Computed values

DFT-r2SCAN gives a Zn atom (neighbours O at 1.90, 1.92, 2.07 and 2.11 Å; nearest metal In at 3.08 Å; 4.74 Å from the defect) at an O vacancy holding two H (charge +1; as two H on metals; the missing O was bonded to 1 In and 3 Zn; nearest metals Zn at 2.0 Å, Zn at 2.1 Å, In at 2.2 Å, Zn at 2.8 Å and Zn at 3.3 Å) in non-crystalline In–Ga–Zn oxide with [In]:[Ga]:[Zn] = 3:1:1 (remark: a learned potential made the glass; the structure isn't a minimum in HSE06; the isotropic part lacks core polarization; this form is never the stable one in HSE06) a ⁶⁷Zn isotropic hyperfine parameter A_iso of -9.7 MHz, a principal value of A(⁶⁷Zn) with the smallest magnitude of -7.3 MHz, a principal ⁶⁷Zn HFCC (middle in magnitude) of -9.5 MHz and a largest-magnitude principal component of the zinc-67 hyperfine interaction of -12.4 MHz.

HISS predicts that the H_i-F_O complex in monoclinic hafnium oxide (on the O site with 4 Hf neighbours at a mean 2.20 Å, net spin 1 μB at charge -1 and 0 μB at charge -2, in a metastable form at charge -1) (remark: it has rearranged away from the named sites; one charge is never the lowest (negative U); such barriers missed their lab check, and real ones can be far lower) has a classical activation energy for electron capture at charge -1, from the CC diagram of 0.04 eV and a non-radiative electron-capture barrier by Marcus theory, starting from charge state -1 of 0.04 eV.

r2SCAN ΔSCF on r2SCAN+rVV10 geometries gives an N atom (bonded to 3 F, and to Ni of the surface) of intact adsorbed NF3 on bare NiSi(010), in the setting Pnma, whose b is the shortest axis (coverage 0.89 per nm²) (remark: its lab check passed, but had no case like this; the thin slab distorts; the surface is metastable, as it has a lower form; at best metastable, as a reacted form is lower) an E_B(N 1s) (E_F = 0, calibrated to one experimental line) of 405.38 eV.

DFT-HSE06 predicts that interstitial H in amorphous InGaZnO4 (cooling rate of 270 × 10¹² K/s) (mean over 6 sites with 1 In + 1 Ga + 1 Zn around the hydroxyl's O) (remark: a learned potential made the glass; not checked against measurements) has a smallest single-jump barrier for the proton to move to another O, charge +1 of 0.51 eV.

harmonic transition-state theory on RPBE//rev-vdW-DF2 predicts that the elementary step BCl3* + * → BCl2* + Cl* on Rh(111) has a log10 of the forward rate constant in s⁻¹ at 200 °C of 12.7, a log10 of the forward rate constant in s⁻¹ at 300 °C of 12.7, a log10 of the forward rate constant in s⁻¹ at 400 °C of 12.7, a log10 of the reverse reaction rate per site in s⁻¹ at unit coverages and 300 °C of 6.0 and a log10 of the reactive uptake coefficient per gas-surface collision at T = 300 °C of -3.7.

scalar-relativistic PBE0 predicts that an isolated system of one neutral gallium atom and one neutral cadmium atom (lowest electronic state found, classical scattering by the repulsive part of the potential, by centre-of-mass energy) (remark: not checked against measurements) has a momentum transfer cross-section σ_mt at a collision energy of 100 eV of 4.46 Å², a momentum transfer cross-section σ_mt at a collision energy of 300 eV of 2.86 Å², a momentum transfer cross-section σ_mt at a collision energy of 1000 eV of 1.55 Å² and a momentum transfer cross-section σ_mt at a collision energy of 3000 eV of 0.821 Å².

transition-state theory on ωB97M-V//r2SCAN+rVV10 gives the reaction O-H* + MoO2Cl2 → O-MoO2Cl* + HCl at a full inhibitor layer of butyl(dimethylamino)dimethylsilane (bound by SiMe2(nBu)(NMe2) + H* → SiC6H15* + C2H7N; 2.1 per nm²), less one molecule per cell, on amorphous SiO2 with 4.1 OH per nm² (1.45 nm² cell, gas at 10 Pa) (remark: not checked against measurements; one patch of a glass that a learned potential made; the slab has a lower form; with estimated vibrations) an Arrhenius parameter E_a for the rate constant from the adsorbed state at 400 °C of 0.69 eV, a log10 of the first-order rate constant for reaction of the adsorbed species, in s⁻¹, at 400 °C of 6.6, a decadic logarithm of the reverse reaction rate constant, k in s⁻¹, at 400 °C of 8.3, an E_A (Arrhenius) for volatile product desorption at 400 °C of 0.39 eV, a 400 °C desorption rate constant of the gaseous product, as log10(k/s⁻¹) of 12.7 and a decadic logarithm of the reaction probability per incident molecule at 400 °C of -5.8.

RPBE//r2SCAN+rVV10 gives a neutral Al atom on Ga's site in clean GaN(10-10) surface (1.32 nm² cell) (remark: r2SCAN+rVV10 missed its lab check) an energy change on moving the atom from the sixth layer to the top layer of 0.42 eV, a total-energy difference E_2nd layer − E_6th layer of -0.06 eV, an E(layer 3) − E(layer 6) of 0.04 eV and an E_seg(6→4), negative = favourable of 0.00 eV.

rev-vdW-DF2 predicts that the reaction Ru(EtCp)* + O* → Ru(cyclo[C(CHCH3)CHCHCHCH])* + OH* on Ru(0001) (remark: the barrier may be too low, as DFT didn't follow the whole path) has a length of the breaking C-H bond in the transition state of 1.55 Å, a transition-state H–O distance for the bond being formed of 1.09 Å, a ν_imag of the transition state (magnitude, slab frozen) of 522 1/cm, a transition-state net Bader charge of the adsorbate of -0.52 e and a ΔZPE‡ (forward) of -0.16 eV.

harmonic transition-state theory on optB88-vdW//rev-vdW-DF2 gives the reaction cyclo[CCHCHCHCH]* → cyclo[CCCHCHCH]* + H* on Al-terminated RuAl(100) (remark: the same calculation in rev-vdW-DF2 missed its lab check on barriers) a log10 of the forward rate constant in s⁻¹ at 200 °C of -3.8, a log10 of the forward rate constant in s⁻¹ at 300 °C of -0.9, a log10 of the forward rate constant in s⁻¹ at 400 °C of 1.1 and a log10 of the reverse reaction rate per site in s⁻¹ at unit coverages and 300 °C of -1.9.

DFT-r2SCAN gives a Zn atom (bonded to 4 O at 1.92 to 2.05 Å) in non-crystalline In–Ga–Zn oxide with [In]:[Ga]:[Zn] = 4:2:3 (defect-free, quenched sample 4) (remark: such values missed their lab check; a learned potential made the glass) a ⁶⁷Zn C_Q of 25.5 MHz and a quadrupolar asymmetry of 0.65.

RPBE on rescaled r2SCAN geometries predicts that P trapped at a vacancy in W (Im-3m) (P next to 14 W) (remark: not checked against measurements) has an E_b of interstitial P to the vacancy (no ZPE, E_b > 0 for attraction) of 7.35 eV and an energy released when the vacancy captures an interstitial P atom (positive if exothermic, with r²SCAN zero-point correction) of 7.42 eV.

HSE06 on r2SCAN geometries predicts that a Ga atom (bonded to 4 O; 3.42 Å from the defect) at interstitial H (charge +1; as a hydroxyl; nearest metals In at 2.4 Å, Ga at 2.5 Å, In at 2.6 Å, Ga at 3.0 Å and Ga at 3.4 Å) in a-In-Ga-O (cation ratio In:Ga = 1:5) (remark: such values missed their lab check; a learned potential made the glass) has a ⁷¹Ga quadrupole coupling constant (C_Q) of 16.5 MHz.

scalar-relativistic r2SCAN predicts that an isolated system of one neutral fluorine atom and one neutral tantalum atom (lowest electronic state found, classical scattering by the repulsive part of the potential, by centre-of-mass energy) (remark: not checked against measurements) has a momentum transfer cross-section σ_mt at a collision energy of 100 eV of 2.89 Å², a momentum transfer cross-section σ_mt at a collision energy of 300 eV of 1.81 Å², a momentum transfer cross-section σ_mt at a collision energy of 1000 eV of 0.963 Å² and a momentum transfer cross-section σ_mt at a collision energy of 3000 eV of 0.475 Å².

ωB97X-D3(BJ) gives the transition state for the protolysis reaction Zn(C2H5)2 + HN(CH3)2 → Zn(N(CH3)2)(C2H5) + C2H6 in the gas phase (singlet path) a Zn-C distance (breaking bond) of 2.28 Å, a Mayer bond order (MBO) of the Zn–C bond being broken of 0.45, a H-N distance (breaking bond) of 1.31 Å, a Mayer bond order (MBO) of the H–N bond being broken of 0.37, a Zn···N separation in the nascent bond of 2.01 Å and a Mayer bond order (MBO) of the Zn–N bond being formed of 0.49.

ωB97M-V//ωB97X-D3(BJ) gives the reaction ClO3⁺(g) → ClO2⁺(g) + O(g) (remark: not checked against measurements) a ΔE_diss(0 K) of 1.01 eV.

r2SCAN+rVV10 gives the reaction TiBr4 → TiBr3* + Br* on bare Cu(111) (0.88 nm² cell) (remark: a structure isn't fully relaxed) a Ti–Br separation at the saddle point for the bond that breaks of 3.02 Å, a TS imaginary frequency (lower bound) of 49 1/cm and a zero-point vibrational energy (ZPVE) correction to the transition-state energy vs separated reactants of -0.01 eV.

r2SCAN+rVV10//rev-vdW-DF2 predicts that the reaction MoBr4(g) + 4 SiH3CH3(g) → MoSi2(s) + 2 SiBr2(g) + 6 H2(g) + 4 CH3(g) (remark: this method missed its lab check, putting depositions too far uphill) has an electronic reaction energy ΔE_r of 7.85 eV, a thermodynamic driving force as ΔG of reaction at 200 °C, each gas at 1 bar of 2.98 eV, a thermodynamic driving force as ΔG of reaction at 300 °C, each gas at 1 bar of 2.11 eV and a thermodynamic driving force as ΔG of reaction at 400 °C, each gas at 1 bar of 1.24 eV.

binary-encounter-Bethe (BEB) theory on Hartree-Fock orbitals with an ωB97M-V threshold predicts that gaseous RhF6 (name: rhodium hexafluoride) (remark: not checked against measurements; its ionization threshold is unsure; Hartree-Fock's electronic state may differ from DFT's) has a total electron-impact ionization cross section Q_ion(200 eV) of 8.58 Å², a total electron-impact ionization cross section Q_ion(500 eV) of 5.91 Å² and a total electron-impact ionization cross section Q_ion(1000 eV) of 3.83 Å².

HSE06 ΔSCF predicts that a Si atom (bonded to 1 Ge at 2.38 Å and 2 Si at 2.39 to 2.44 Å; 2.1 Å from the defect's centre; 3.7 Å into the Si0.75Ge0.25 from the interface) at a Si vacancy (charge 0; 4.8 Å into the Si0.75Ge0.25 from the interface) in a stack of SiO2 on Si0.75Ge0.25(001) pseudomorphic to Si (remark: atoms' shifts narrowly missed their lab check; one small model of the interface; the alloy is an ordered stand-in; the frozen core made Si's shifts 12% too large in test molecules) has a Si 2p XPS chemical shift relative to the average binding energy inside defect-free Si0.75Ge0.25 of 0.21 eV.

RPBE//rev-vdW-DF2 predicts that the MoOCl4* + Al* → MoOCl3* + AlCl* step on the (110) surface of Mo (remark: the barrier may be too low, as DFT didn't follow the whole path; no saddle was found on the path) has a forward barrier on the proposed reaction coordinate, measured from the reactants adsorbed apart from each other of 0.16 eV.

rev-vdW-DF2 predicts that trimethylaluminum (TMA) adsorbed on clean Ni(100) (coverage 1.04 per nm², intact) (remark: the same calculation in r2SCAN+rVV10 missed its lab check; at best metastable, as a reacted form is lower in r2SCAN+rVV10) has an adsorption energy referenced to half a gas-phase Al2Me6 dimer of -1.31 eV.

DFT (LDA) predicts that wurtzite Al0.67Sc0.33N with 16.7% Y on the cation sublattice ((0001) film at +2% biaxial strain, one quasi-random Al24Sc16Y8N48 cell) (remark: not checked against measurements) has a lattice constant a of 3.460 Å and a cell parameter c of 4.704 Å.

DFT-r2SCAN predicts that filled skutterudite Co4SnSb12 (r2SCAN structure) has a specific Sharvin conductance, (001) plane of 0.256 ×10¹⁵ S/m², a specific Sharvin conductance, (110) plane of 0.279 ×10¹⁵ S/m² and a specific Sharvin conductance, (111) plane of 0.288 ×10¹⁵ S/m².

PBE0-D3(BJ)//ωB97X-D3(BJ) gives the gas-phase reaction Al(CH3)3 + cyclo[NHSiH2NHSiH2] → Al(cyclo[NSiH2NHSiH2])(CH3)2 + CH4 (second reactant: a molecular model of a silazane ring of two Si; surface modeled: silicon nitride) (remark: not checked against measurements; a structure keeps a stray imaginary mode) an enthalpy of reaction at 298 K of -121.3 kJ/mol.

HSE06 ΔSCF on r2SCAN+rVV10 geometries gives a Ti atom (bonded to 4 N, and to 2 Si of the surface) of intact adsorbed Ti(NMe2)4 on Si(100)-p(2×2) (clean, buckled dimers) (coverage 0.85 per nm²) (remark: not checked against measurements; partly dissociated, with a bond stretched by over 18%; less sure, as electrons probably drifted into a level that the hole pulls down; less sure for a transition metal in a compound) a core-level Ti 2p3/2 binding-energy shift (relative to Ti bonded to 4 N in gaseous Ti(NMe2)4) of 0.05 eV.

r2SCAN-D4//ωB97X-D3(BJ) gives the Pt⁺ + OH + 2e⁻ product channel in the electron ionization of gas-phase Pt(OH) (remark: not checked against measurements) an E_th (thermochemical, 0 K) of 12.50 eV.

RPBE//r2SCAN+rVV10 predicts that the reaction H* + H* → H2(g) (recombinative desorption) at two top atoms that surface each other across a trough (Al-H and N-H) on otherwise unpassivated AlN(10-10) surface (1.23 nm² cell) (remark: not checked against measurements) has a reaction energy ΔE_r to the isolated products of 1.11 eV, a reaction energy ΔE before by-product desorption, products adsorbed of 1.05 eV and a desorption energy of the gas-phase product of 0.05 eV.

HSE06 on r2SCAN geometries predicts that a Ga atom (bonded to 4 O at 1.84 to 1.87 Å) in amorphous Ga-Zn oxide (Ga:Zn = 1:1) (defect-free, quenched sample 1) (remark: such values missed their lab check; a learned potential made the glass) has a ⁷¹Ga quadrupole coupling constant (C_Q) of 13.1 MHz.

r2SCAN+rVV10 predicts that a Si atom (bonded to H and Cl, and to 2 Ni of the surface) of intact adsorbed SiH3Cl on clean NiAl(110) slab (coverage 1.08 per nm²) (remark: partly dissociated, with a bond stretched by over 18%; at best metastable, as a reacted form is lower) has a r(Si-H) of 1.48 Å, a r(Si-Cl) of 2.10 Å, a r(Si_ads–Ni_surf) of 2.27 Å and a Δz above the uppermost heavy atom of the adsorbate-free surface of 1.8 Å.

RPBE at r2SCAN's lattice gives the Si_N defect in beta-silicon nitride (charge +2, C1 but nearly C3 symmetry, atom: the defect's Si, with 1 N and 3 Si as neighbours) an Einstein frequency along the stiffest axis (all other atoms fixed) of 465 1/cm.

RPBE//r2SCAN+rVV10 predicts that initially bare MgO(100), after adsorbing 5.7 HF per nm² (1.41 nm² cell) (remark: a rebuilt layer, which a real surface needn't reach) has a surface-modification-induced change in vacuum level relative to the electrostatic potential at the slab center of -0.81 eV.